## Mg₂BaS₃ (space group C2/m, No. 12)
DFT-HSE06 results
theoretical band gap Eg: 2.91 eV